decomposition of adsorbed Ru(CO)3 to adsorbed Ru(CO)2 and adsorbed CO on the Ru(10-11) surface / harmonic transition-state theory on optB88-vdW//rev-vdW-DF2 (remark: the same calculation in rev-vdW-DF2 missed its lab check on barriers; a ligand is bound by another atom than usual; the barrier may be too low, as DFT didn't follow the whole path; an earlier saddle may be higher) / log10 of the forward rate constant in s⁻¹ (200 °C): 13.0 / log10 of the forward rate constant in s⁻¹ (300 °C): 13.1 / log10 of the forward rate constant in s⁻¹ (400 °C): 13.1
reaction Si(CH3)2(N(C(CH3)(NCH3))(CH3))* → Me-amd* + Si(CH3)2* on Ir(111), Me-amd: N,N'-dimethylacetamidinate / harmonic transition-state theory on rev-vdW-DF2 (remark: this method missed its lab check on barriers) / log10 of the forward rate constant in s⁻¹ (200 °C): 10.2 / log10 of the forward rate constant in s⁻¹ (300 °C): 10.7 / log10 of the forward rate constant in s⁻¹ (400 °C): 11.1 / log10 of the backward rate constant in s⁻¹ (300 °C, per site at unit coverages): 4.8
surface decomposition of SiBrCl* to SiBr* + Cl* on the Si termination of Mo3Si(110) / harmonic transition-state theory on rev-vdW-DF2 (remark: this method missed its lab check on barriers) / log10 of the forward rate constant in s⁻¹ (200 °C): 8.0 / log10 of the forward rate constant in s⁻¹ (300 °C): 8.9 / log10 of the forward rate constant in s⁻¹ (400 °C): 9.4 / log10 of the backward rate constant in s⁻¹ (300 °C, per site at unit coverages): 9.3
the reaction AlH3Br* + WBr4* → WHBr4* + AlH2Br* on W(110) / harmonic transition-state theory on optB88-vdW//rev-vdW-DF2 (remark: the same calculation in rev-vdW-DF2 missed its lab check on barriers; the path may rise further; only an estimate, as no saddle converged; a reactant or product has no intact minimum) / log10 of the forward rate constant in s⁻¹ (200 °C, per site at unit coverages): 5.6 / log10 of the forward rate constant in s⁻¹ (300 °C, per site at unit coverages): 6.8 / log10 of the forward rate constant in s⁻¹ (400 °C, per site at unit coverages): 7.6
formation of Ta(NH)Cl* and HCl* from Ta(NH)Cl2* and H* on the nitrogen-terminated (10-11) facet of ε-TaN / harmonic transition-state theory on RPBE//rev-vdW-DF2 (remark: a lower path, on which other bonds change too, may exist; the barrier may be far too high, as the path may not begin at the reactant's lowest pose; the saddle is mainly another motion than the bond's breaking; a reactant or product has no intact minimum) / log10 of the forward rate constant in s⁻¹ (200 °C, per site at unit coverages): -21.3 / log10 of the forward rate constant in s⁻¹ (300 °C, per site at unit coverages): -15.0 / log10 of the forward rate constant in s⁻¹ (400 °C, per site at unit coverages): -10.6
dissociation of adsorbed SiClI2 into adsorbed SiClI and I on Si/Ti-terminated C54 TiSi2(131) (a < b < c setting) / harmonic transition-state theory on RPBE//rev-vdW-DF2 / log10 of the forward rate constant in s⁻¹ (200 °C): 12.0 / log10 of the forward rate constant in s⁻¹ (300 °C): 12.1 / log10 of the forward rate constant in s⁻¹ (400 °C): 12.1 / log10 of the backward rate constant in s⁻¹ (300 °C, per site at unit coverages): 2.6
dissociation of adsorbed cyclo[C(CH3)CH2CH2CH2CH2CH] into cyclo[C(CH3)CH2CH2CH2CHCH]* and H* on Mo(110) / harmonic transition-state theory on optB88-vdW//rev-vdW-DF2 (remark: the same calculation in rev-vdW-DF2 missed its lab check on barriers) / log10 of the forward rate constant in s⁻¹ (200 °C): 12.3 / log10 of the forward rate constant in s⁻¹ (300 °C): 12.5 / log10 of the forward rate constant in s⁻¹ (400 °C): 12.6 / log10 of the backward rate constant in s⁻¹ (300 °C, per site at unit coverages): 6.9 / log10 of the reaction probability per collision from the gas (300 °C): 0.0
the reaction SiCl2CH3* → CH3* + SiCl2* on Ni/Si-terminated NiSi(111) / harmonic transition-state theory on RPBE//rev-vdW-DF2 / log10 of the forward rate constant in s⁻¹ (200 °C): 1.2 / log10 of the forward rate constant in s⁻¹ (300 °C): 3.2 / log10 of the forward rate constant in s⁻¹ (400 °C): 4.6 / log10 of the backward rate constant in s⁻¹ (300 °C, per site at unit coverages): -0.6
elementary step CNH2* → NH2* + C* on the Al-terminated (110) surface of γ-phase TiAl / harmonic transition-state theory on RPBE//rev-vdW-DF2 / log10 of the forward rate constant in s⁻¹ (200 °C): 7.0 / log10 of the forward rate constant in s⁻¹ (300 °C): 8.1 / log10 of the forward rate constant in s⁻¹ (400 °C): 8.9 / log10 of the backward rate constant in s⁻¹ (300 °C, per site at unit coverages): 1.9
the reaction Rh(cod)(Cp)* → Rh(cod)* + (Cp)* on Rh(111), cod: 1,5-cyclooctadiene / harmonic transition-state theory on RPBE//rev-vdW-DF2 (remark: the path may rise further; only an estimate, as no saddle converged; the reactant is unbound in this method, so this means little) / log10 of the forward rate constant in s⁻¹ (200 °C): 6.5 / log10 of the forward rate constant in s⁻¹ (300 °C): 7.5 / log10 of the forward rate constant in s⁻¹ (400 °C): 8.2
transfer of CH3CH(CH2)CH3 from adsorbed Al(CH3CH(CH2)CH3)(Me-amd) onto the Al/Ir-terminated IrAl(110) surface to leave adsorbed Al(Me-amd), Me-amd: N,N'-dimethylacetamidinate / harmonic transition-state theory on r2SCAN+rVV10//rev-vdW-DF2 (remark: the same calculation in rev-vdW-DF2 missed its lab check on barriers) / log10 of the forward rate constant in s⁻¹ (200 °C): 5.1 / log10 of the forward rate constant in s⁻¹ (300 °C): 6.6 / log10 of the forward rate constant in s⁻¹ (400 °C): 7.7 / log10 of the backward rate constant in s⁻¹ (300 °C, per site at unit coverages): 3.3
the reaction CH2NH* → CH2* + NH* on Si-terminated hexagonal MoSi2(10-11) / harmonic transition-state theory on r2SCAN+rVV10//rev-vdW-DF2 (remark: the same calculation in rev-vdW-DF2 missed its lab check on barriers) / log10 of the forward rate constant in s⁻¹ (200 °C): -1.7 / log10 of the forward rate constant in s⁻¹ (300 °C): 1.0 / log10 of the forward rate constant in s⁻¹ (400 °C): 3.0 / log10 of the backward rate constant in s⁻¹ (300 °C, per site at unit coverages): -5.1 / log10 of the reaction probability per collision from the gas (300 °C): 0.0
CH3CH2CHCH2* → CH3CH2CHCH* + H* step on the Si-terminated PtSi(011) slab (axes b < a < c) / harmonic transition-state theory on r2SCAN+rVV10//rev-vdW-DF2 (remark: the same calculation in rev-vdW-DF2 missed its lab check on barriers) / log10 of the forward rate constant in s⁻¹ (200 °C): -3.6 / log10 of the forward rate constant in s⁻¹ (300 °C): -0.6 / log10 of the forward rate constant in s⁻¹ (400 °C): 1.4 / log10 of the backward rate constant in s⁻¹ (300 °C, per site at unit coverages): -0.3 / log10 of the reaction probability per collision from the gas (300 °C): -0.5
decomposition of adsorbed CHCHO to adsorbed HCO and adsorbed CH on the Pt(111) surface / harmonic transition-state theory on RPBE//rev-vdW-DF2 / log10 of the forward rate constant in s⁻¹ (200 °C): 3.9 / log10 of the forward rate constant in s⁻¹ (300 °C): 5.5 / log10 of the forward rate constant in s⁻¹ (400 °C): 6.6 / log10 of the backward rate constant in s⁻¹ (300 °C, per site at unit coverages): -2.7
the reaction Al(N(CH3)2)(EtCp)* → Al(EtCp)* + N(CH3)2* on Al-terminated RuAl(100) / harmonic transition-state theory on RPBE//rev-vdW-DF2 / log10 of the forward rate constant in s⁻¹ (200 °C): 7.4 / log10 of the forward rate constant in s⁻¹ (300 °C): 8.5 / log10 of the forward rate constant in s⁻¹ (400 °C): 9.3 / log10 of the backward rate constant in s⁻¹ (300 °C, per site at unit coverages): 13.1
CH3CH2CH2* → CH3CHCH2* + H* on Al/Co-terminated CoAl(110) / harmonic transition-state theory on r2SCAN+rVV10//rev-vdW-DF2 (remark: the same calculation in rev-vdW-DF2 missed its lab check on barriers; the slab's lower magnetic state isn't used) / log10 of the forward rate constant in s⁻¹ (200 °C): 12.5 / log10 of the forward rate constant in s⁻¹ (300 °C): 12.4 / log10 of the forward rate constant in s⁻¹ (400 °C): 12.4 / log10 of the backward rate constant in s⁻¹ (300 °C, per site at unit coverages): 4.3
CHCHCHO(ads) → CCHCHO(ads) + H(ads) on the Cu(111) surface / harmonic transition-state theory on optB88-vdW//rev-vdW-DF2 (remark: the same calculation in rev-vdW-DF2 missed its lab check on barriers) / log10 of the forward rate constant in s⁻¹ (200 °C): 3.2 / log10 of the forward rate constant in s⁻¹ (300 °C): 4.9 / log10 of the forward rate constant in s⁻¹ (400 °C): 6.1 / log10 of the backward rate constant in s⁻¹ (300 °C, per site at unit coverages): 7.7
decomposition of adsorbed Al(C2H5)3Cl to adsorbed Al(C2H5)2Cl and adsorbed C2H5 on Al/Sc-terminated Al3Sc(111) / harmonic transition-state theory on r2SCAN+rVV10//rev-vdW-DF2 (remark: the same calculation in rev-vdW-DF2 missed its lab check on barriers) / log10 of the forward rate constant in s⁻¹ (200 °C): 8.6 / log10 of the forward rate constant in s⁻¹ (300 °C): 9.3 / log10 of the forward rate constant in s⁻¹ (400 °C): 9.8 / log10 of the backward rate constant in s⁻¹ (300 °C, per site at unit coverages): 2.6
Al(CH3)2Cl* dissociation to Al(CH3)Cl* and CH3* on the Al-terminated θ-CuAl2(001) surface at a precoverage of 6.8 CH3 nm⁻², A = 1.46 nm² / harmonic transition-state theory on rev-vdW-DF2 (remark: this method missed its lab check on clean surfaces' barriers; the surface itself rearranges; the layer rearranges into a higher form than its reference, and a lower one may exist; may be too fast, as any rise to the separated fragments isn't counted) / log10 of the forward rate constant in s⁻¹ (200 °C): -3.1 / log10 of the forward rate constant in s⁻¹ (300 °C): -0.8 / log10 of the forward rate constant in s⁻¹ (400 °C): 0.8 / log10 of the reaction probability per collision from the gas (300 °C, if the layer doesn't block it): -13.5
reaction Ti(NH3)Cp2* → TiCp2* + NH3* on N/Ti-terminated TiN(100) / harmonic transition-state theory on RPBE//rev-vdW-DF2 (remark: the barrier may be far too high, as the path may not begin at the reactant's lowest pose) / log10 of the forward rate constant in s⁻¹ (200 °C): 13.0 / log10 of the forward rate constant in s⁻¹ (300 °C): 13.1 / log10 of the forward rate constant in s⁻¹ (400 °C): 13.1 / log10 of the backward rate constant in s⁻¹ (300 °C, per site at unit coverages): 10.1
ring opening of adsorbed cyclo[CCHCHCHCHCH] to CHCHCHCHCHC* on Ni(111) / harmonic transition-state theory on optB88-vdW//rev-vdW-DF2 (remark: the same calculation in rev-vdW-DF2 missed its lab check on barriers) / log10 of the forward rate constant in s⁻¹ (200 °C): 5.8 / log10 of the forward rate constant in s⁻¹ (300 °C): 7.1 / log10 of the forward rate constant in s⁻¹ (400 °C): 8.0 / log10 of the backward rate constant in s⁻¹ (300 °C): 8.6
acetylacetonate dissociation into CH3C(O)CC(CH3)O and H on the Al/Ni-terminated (110) surface of NiAl, acac: acetylacetonate / harmonic transition-state theory on rev-vdW-DF2 (remark: this method missed its lab check on barriers) / log10 of the forward rate constant in s⁻¹ (200 °C): 7.0 / log10 of the forward rate constant in s⁻¹ (300 °C): 7.9 / log10 of the forward rate constant in s⁻¹ (400 °C): 8.5 / log10 of the backward rate constant in s⁻¹ (300 °C, per site at unit coverages): 7.3
surface reaction SiHN(C(CH3)(NCH(CH3)2))(CH(CH3)2)(ads) → SiN(C(CH3)(NCH(CH3)2))(CH(CH3)2)(ads) + H(ads) on Co(0001) / harmonic transition-state theory on RPBE//rev-vdW-DF2 / log10 of the forward rate constant in s⁻¹ (200 °C): -3.4 / log10 of the forward rate constant in s⁻¹ (300 °C): -0.7 / log10 of the forward rate constant in s⁻¹ (400 °C): 1.3 / log10 of the backward rate constant in s⁻¹ (300 °C, per site at unit coverages): -3.8
reaction EtCpH* → (EtCp)* + H* on Ru/Si-terminated CsCl-type RuSi(110), EtCpH: 1-ethylcyclopentadiene / harmonic transition-state theory on RPBE//rev-vdW-DF2 (remark: the reactant is unbound in this method, so this means little) / log10 of the forward rate constant in s⁻¹ (200 °C): 6.2 / log10 of the forward rate constant in s⁻¹ (300 °C): 7.5 / log10 of the forward rate constant in s⁻¹ (400 °C): 8.5